Calculated properties

formula  symmetry  case  functional  result
RuTl₂Cl₂Br₄  C2/m, monoclinic  -  TM  density of states within about 0.2 eV of the Fermi energy 0.366 states/eV per atom; spin polarisation near the Fermi level -97.30 %; largest local magnetic moment (spin contribution) 1.394 μ_B
CrMgRbF₆  P312, trigonal  -  SevenNet-0 (machine-learned potential)  lowest zone-centre optic mode frequency (negative when imaginary) 69.07 cm⁻¹
VMo2TaS8  P-6m2  neutral S vacancy (site 1 of 4), 36-atom cell  r²SCAN+D3(BJ)  density of states within about 0.4 eV of the Fermi energy 0.245 states/eV per atom; spin polarisation near the Fermi level -22.77 %; total spin magnetic moment of the cell 5.22 μ_B; largest local magnetic moment (spin contribution) 1.099 μ_B
Zr₄NS  -  (110) surface slab, about 8 Å thick ({100} on the underlying tetragonal axes), with Se for the outermost S  r²SCAN  density of states within about 0.2 eV of the Fermi energy 0.926 states/eV per atom
PtMg₂SrGe  I4mm, tetragonal  V_Sr⁰ center, 25-atom cell  HSE06  density of states within about 0.4 eV of the Fermi energy 0.388 states/eV per atom
Ba₄AsP  P4/mmm, tetragonal  (101)-oriented surface, 17.6 Å film  HSE06  vacuum work function 1.93 eV
CdZn2S2Se  Cm  neutral O interstitial, 36-atom cell  r²SCAN  displacement d_max of the most displaced host atom 0.815 Å
BaMgS2O8  R-3  Se substituting for S, 1 in 8  GW (G0W0@r²SCAN)  calculated max. energy gap near E_F 8.690 eV; calculated highest occupied to lowest unoccupied eigenvalue gap 8.690 eV